Crystal	Symmetry	System	Theory	Calculated band gap [eV]
PtPdS4	P21/c	-	rev-vdW-DF2	0.3
SnSi5C6	P3m1	ε_biax = +2.25% in the (0001) plane	PBE+D3	1.0